First-principles data

compound & symmetry & system & theory & remark & result \\
\hline
CaZrIr2 & P4/mmm, #123 & - & SevenNet-l3i5 (machine-learned potential) & - & G_Hill 37.28 GPa; Young's modulus (Voigt–Reuss–Hill average) 99.13 GPa; C11 166.4 GPa; C12 75.83 GPa; C13 60.58 GPa; C33 149.9 GPa \\
ZrSi2C3 & Imm2, #44 & +1.5% uniaxial strain parallel to [010] & HSE06 hybrid DFT & - & longest C bond length in the first coordination shell 2.146 Å; mean transverse strain ε_trans -0.555 % \\
AlNi2Cu3 & P6/mmm, #191 & - & r2SCAN meta-GGA & - & E_f 0.0 eV atom⁻¹ \\
AlP & P4_2/mnm, #136 & ε_biax = +1% in the (100) plane & DFT (PBEsol) & - & mean atomic volume 22 A^3/atom \\
W2Al & P-3m1, #164 & - & HISS+SOC & - & lowest ω_opt(Γ) (< 0 if imaginary) 166.6 cm^-1 \\
BeCd3Se2Te2 & Pmm2, #25 & - & r2SCAN meta-GGA & without LO-TO splitting & maximum zone-center phonon frequency (no LO-TO splitting) 436 cm^-1 \\
Ag3AsSe4 & P-43m, #215 & - & r2SCAN meta-GGA & - & unit cell dimension a 5.935 Å; density ρ 5.675 g cm⁻³; mean NN distance 2.485 Å \\
YAu5 & F-43m & - & HSE06 hybrid DFT & - & compression modulus 126 GPa \\
Y3AlO & Pm-3m, #221 & - & BEEF-vdW & - & mean atomic volume 21 A^3/atom \\
Sr3ZnCuO5 & Imm2, #44 & - & r2SCAN meta-GGA & - & mean density of states in a window of roughly ±0.4 eV centred on EF 0.072 states/eV per atom; frequency of the highest optical mode at Γ in the computed cell 535.5 cm^-1 \\
CsIrS2 & P-3m1, #164 & - & MS1 & - & mean atomic volume 23 A^3/atom \\
CsMg4Sb3 & P4/mmm, #123 & - & vdW-DF3-opt1 & - & harmonic mean of the directional hole effective masses 0.416 m0 \\